Calculations on the gas-phase oxygen transfer Ru(CH3)Cp(CO) + N2O → RuO(CH3)Cp(CO) + N2 with PBE0-D3(BJ)//ωB97X-D3(BJ) (remark: the same calculation in ωB97M-V missed its lab check on activation energies; spin-contaminated; a far lower saddle may exist) yield a Δ‡H at 298 K (singlet PES, referenced to separated reactants) of 46.9 kJ/mol.

Calculations on the gas-phase reaction Ru(cymene) + C6H5OH → RuH(OC6H5)(cymene) (second reactant: a molecular model of a phenolic hydroxyl; surface modeled: an oxidised carbon mask, or a resist; cymene: p-cymene) with r²SCAN-D4//ωB97X-D3(BJ) (ωB97X-V for some structures) (remark: not checked against measurements; another of the model's groups binds in the highest saddle, which may lie too low) yield an activation enthalpy ΔH‡ at 298 K for the triplet pathway from isolated reactants of -44.2 kJ/mol.

With PW6B95-D3(BJ)//ωB97X-D3(BJ), we obtain for the gas-phase protolysis Ni(EtCp)2 + N2H4 → Ni(NH2NH)(EtCp) + EtCpH (EtCpH: 1-ethylcyclopentadiene) (remark: the same calculation in ωB97M-V missed its lab check on activation energies) a Δ‡H at 298 K (singlet PES, referenced to separated reactants) of 138.4 kJ/mol.

Calculations on the gas-phase reaction Mo(cyclo[CH2CHCHCHCHCHCH])(CO)2 + Si(NH2)(OSiH3)3 → MoH(NHSi(OSiH3)3)(cyclo[CH2CHCHCHCHCHCH])(CO)2 (second reactant: a molecular model of an amino group on oxide; surface modeled: silicon oxynitride) with ωB97M-V//ωB97X-D3(BJ) (remark: not checked against measurements) yield a Δ‡H at 298 K (singlet PES, referenced to separated reactants) of 11.5 kJ/mol.

Calculations on the gas-phase abstraction Ni(tmeda)Cl2 + F → Ni(CH3N(CH3)CH2CHN(CH3)CH3)Cl2 + HF (tmeda: tetramethylethylenediamine) with PW6B95-D3(BJ)//ωB97X-D3(BJ) (remark: the same calculation in ωB97M-V missed its lab check on activation energies; spin-contaminated; part of the path wasn't followed, so the barrier may be higher) yield an enthalpic barrier at 298 K from infinitely separated reactants along the doublet reaction path of -120.1 kJ/mol.

With r²SCAN-D4//ωB97X-D3(BJ), we obtain for the gas-phase protolysis TaH2Cp2(OH) + H2O → TaHCp2(OH)2 + H2 (remark: the same calculation in ωB97M-V missed its lab check on activation energies; part of the path wasn't followed, so the barrier may be higher) a Δ‡H at 298 K (singlet PES, referenced to separated reactants) of 66.7 kJ/mol.

With r²SCAN-D4//ωB97X-D3(BJ), we obtain for the gas-phase abstraction SiH3N(CH3)2 + CF3 → SiH3N(CH2)(CH3) + CHF3 (remark: the same calculation in ωB97M-V missed its lab check on activation energies) an enthalpic barrier at 298 K from infinitely separated reactants along the doublet reaction path of -3.8 kJ/mol.

With CCSD(T)//ωB97X-D3(BJ), we obtain for the gas-phase conversion of SiCl(CH3)2(OH) to SiCl(CH3)(OH)2 via protonolysis by H2O with release of CH4 (remark: the same calculation in ωB97M-V missed its lab check on activation energies) a Δ‡H at 298 K (singlet PES, referenced to separated reactants) of 170.0 kJ/mol.

Calculations on the gas-phase protolysis Nb(OH)Cl4 + H2O → Nb(OH)2Cl3 + HCl with r²SCAN-D4//ωB97X-D3(BJ) (remark: the same calculation in ωB97M-V missed its lab check on activation energies; the saddle lies below the separated products) yield a Δ‡H at 298 K (singlet PES, referenced to separated reactants) of -6.6 kJ/mol.

With PW6B95-D3(BJ)//ωB97X-D3(BJ), we obtain for the gas-phase Ir(hfac)(CO)2 + CH3CH2I oxidative addition yielding Ir(C2H5)(hfac)I(CO)2 (hfac: hexafluoroacetylacetonate) (remark: the same calculation in ωB97M-V missed its lab check on activation energies; backside and radical paths weren't searched) a Δ‡H at 298 K (singlet PES, referenced to separated reactants) of 136.4 kJ/mol.

With ωB97M-V//ωB97X-D3(BJ), we obtain for the gas-phase Rh(hfac)(CO)2 + CH3CH2I oxidative addition yielding Rh(C2H5)(hfac)I(CO)2 (hfac: hexafluoroacetylacetonate) (remark: this method missed its lab check on activation energies; backside and radical paths weren't searched) a Δ‡H at 298 K (singlet PES, referenced to separated reactants) of 136.8 kJ/mol.

Calculations on the gas-phase abstraction MoH2(EtCp)2 + H → MoH2(cyclo[C(CHCH3)CHCHCHCH])(EtCp) + H2 with PW6B95-D3(BJ)//ωB97X-D3(BJ) (remark: the same calculation in ωB97M-V missed its lab check on activation energies) yield an enthalpic barrier at 298 K from infinitely separated reactants along the doublet reaction path of 15.1 kJ/mol.

With CCSD(T)//ωB97X-D3(BJ), we obtain for the gas-phase conversion of AlFI2 to AlI3 via protonolysis by HI with release of HF (remark: the same calculation in ωB97M-V missed its lab check on activation energies; the saddle lies below the separated products; its basis overbinds saddles with such heavy atoms, so the barrier is probably too low) a Δ‡H at 298 K (singlet PES, referenced to separated reactants) of 8.0 kJ/mol.

With PW6B95-D3(BJ)//ωB97X-D3(BJ), we obtain for the gas-phase oxidative addition CuCp + H2O → CuHCp(OH) (remark: the same calculation in ωB97M-V missed its lab check on activation energies) a Δ‡H at 298 K (singlet PES, referenced to separated reactants) of 86.3 kJ/mol.

With ωB97M-V//ωB97X-D3(BJ), we obtain for the gas-phase silylation Ti(CH3)2Cp2 + Si2H6 → Ti(SiH3)(CH3)Cp2 + SiH3CH3 (remark: not checked against measurements; part of the path wasn't followed, so the barrier may be higher) a Δ‡H at 298 K (singlet PES, referenced to separated reactants) of 189.8 kJ/mol.

Calculations on the gas-phase protolysis WF6 + CH3C(O)OH → W(CH3C(O)O)F5 + HF with CCSD(T)//ωB97X-D3(BJ) (ωB97X-V for some structures) (remark: the same calculation in ωB97M-V missed its lab check on activation energies; its basis overbinds saddles with such heavy atoms, so the barrier is probably too low) yield a Δ‡H at 298 K (singlet PES, referenced to separated reactants) of 42.6 kJ/mol.

With r²SCAN-D4//ωB97X-D3(BJ), we obtain for the gas-phase conversion of Zn(C2H5)(NH2) to Zn(NH2)2 via protonolysis by NH3 with release of C2H6 (remark: the same calculation in ωB97M-V missed its lab check on activation energies) a Δ‡H at 298 K (singlet PES, referenced to separated reactants) of 90.4 kJ/mol.

Calculations on the gas-phase protolysis SiH(N(CH3)2)3 + CH3SH → SiH(N(CH3)2)2(SCH3) + HN(CH3)2 with PBE0-D3(BJ)//ωB97X-D3(BJ) (remark: the same calculation in ωB97M-V missed its lab check on activation energies; part of the path wasn't followed, so the barrier may be higher) yield a Δ‡H at 298 K (singlet PES, referenced to separated reactants) of 57.8 kJ/mol.

With r²SCAN-D4//ωB97X-D3(BJ), we obtain for the gas-phase abstraction Ir(EtCp)(CO)2 + NH2 → Ir(cyclo[C(CHCH3)CHCHCHCH])(CO)2 + NH3 (remark: the same calculation in ωB97M-V missed its lab check on activation energies) an enthalpic barrier at 298 K from infinitely separated reactants along the doublet reaction path of -6.0 kJ/mol.

Calculations on the gas-phase conversion of SiHI2CH3 to SiHI3 via protonolysis by HI with release of CH4 with CCSD(T)//ωB97X-D3(BJ) (remark: the same calculation in ωB97M-V missed its lab check on activation energies; its basis overbinds saddles with such heavy atoms, so the barrier is probably too low) yield a Δ‡H at 298 K (singlet PES, referenced to separated reactants) of 192.5 kJ/mol.

Calculations on the gas-phase insertion pathway from SiCl(CH3)3 + SiF2 to CH3SiCl(CH3)SiF2CH3 with PW6B95-D3(BJ)//ωB97X-D3(BJ) (remark: the same calculation in ωB97M-V missed its lab check on activation energies) yield a Δ‡H at 298 K (singlet PES, referenced to separated reactants) of 134.2 kJ/mol.

With PW6B95-D3(BJ)//ωB97X-D3(BJ), we obtain for the gas-phase conversion of ZrCl4 to Zr(SiCl3)Cl3 via silylation by Si2Cl6 with release of SiCl4 (remark: not checked against measurements) a Δ‡H at 298 K (singlet PES, referenced to separated reactants) of 152.4 kJ/mol.

With PW6B95-D3(BJ)//ωB97X-D3(BJ), we obtain for the gas-phase protolysis Ru(MeCp)2 + HCl → Ru(MeCp)Cl + MeCpH (MeCpH: 1-methylcyclopentadiene) (remark: the same calculation in ωB97M-V missed its lab check on activation energies; the saddle lies below the separated products) a Δ‡H at 298 K (singlet PES, referenced to separated reactants) of 131.4 kJ/mol.

Calculations on the gas-phase reaction Hf(MeCp)2(CH3)2 + SiH(NH2)3 → HfH(MeCp)(CH3)2 + Si(NH2)3(cyclo[C(CH3)CHCHCHCH]) (second reactant: a molecular model of a hydride on nitride; surface modeled: silicon nitride) with PBE0-D3(BJ)//ωB97X-D3(BJ) (remark: not checked against measurements; the saddle lies below the separated products; another of the model's groups binds in the highest saddle, which may lie too low) yield a Δ‡H at 298 K (singlet PES, referenced to separated reactants) of 147.5 kJ/mol.

Calculations on the gas-phase oxygen transfer Ir(Me-amd)(CO)2 + N2O → IrO(Me-amd)(CO)2 + N2 (Me-amd: N,N'-dimethylacetamidinate) with PW6B95-D3(BJ)//ωB97X-D3(BJ) (remark: the same calculation in ωB97M-V missed its lab check on activation energies; spin-contaminated; a far lower saddle may exist) yield a Δ‡H at 298 K (singlet PES, referenced to separated reactants) of 166.8 kJ/mol.

With PW6B95-D3(BJ)//ωB97X-D3(BJ), we obtain for the gas-phase conversion of InF3 to In(SiCl3)F2 via silylation by Si2Cl6 with release of SiCl3F (remark: not checked against measurements) a Δ‡H at 298 K (singlet PES, referenced to separated reactants) of 7.2 kJ/mol.

Calculations on the vapor-phase ligand metathesis of ReF6 with SiH2I2 giving ReF5I and SiH2FI with PBE0-D3(BJ)//ωB97X-D3(BJ) (remark: not checked against measurements; strong spin-orbit coupling is left out) yield an enthalpic barrier at 298 K from infinitely separated reactants along the doublet reaction path of 97.6 kJ/mol.

Calculations on the gas-phase ligand exchange TiH(CH3)Cp2 + SiH4 → TiH2Cp2 + SiH3CH3 with PW6B95-D3(BJ)//ωB97X-D3(BJ) (remark: not checked against measurements) yield a Δ‡H at 298 K (singlet PES, referenced to separated reactants) of 48.4 kJ/mol.

Calculations on the gas-phase reaction between ZrCl4 and GeH3 yielding ZrCl3 and GeH3Cl by abstraction with r²SCAN-D4//ωB97X-D3(BJ) (remark: the same calculation in ωB97M-V missed its lab check on activation energies; the saddle lies below the separated products) yield an enthalpic barrier at 298 K from infinitely separated reactants along the doublet reaction path of 50.0 kJ/mol.

With ωB97M-V//ωB97X-D3(BJ), we obtain for the gas-phase reaction between GeCl2 and SiCl3 yielding GeCl and SiCl4 by abstraction (remark: this method missed its lab check on activation energies) an enthalpic barrier at 298 K from infinitely separated reactants along the doublet reaction path of -30.0 kJ/mol.

Calculations on the gas-phase conversion of Si(OCH3)2(OH)2 to Si(OCH3)(OH)3 via protonolysis by H2O with release of CH3OH with PW6B95-D3(BJ)//ωB97X-D3(BJ) (remark: the same calculation in ωB97M-V missed its lab check on activation energies) yield a Δ‡H at 298 K (singlet PES, referenced to separated reactants) of 75.1 kJ/mol.

Calculations on the gas-phase conversion of SiH2Br2 to SiH3Br via protonolysis by H2 with release of HBr with PBE0-D3(BJ)//ωB97X-D3(BJ) (remark: the same calculation in ωB97M-V missed its lab check on activation energies) yield a Δ‡H at 298 K (singlet PES, referenced to separated reactants) of 188.8 kJ/mol.